Simulation summary

formula & symmetry & method & remark & energy of mixing from BaZrO3 and BaPbO3 in the Pm-3m structure [meV/atom] \\
\hline
Ba2ZrPbO6 & Fm-3m & SevenNet-l3i5 (machine-learned potential) & doubtful: the cell and its end members may not have kept one structure & -17.21 \\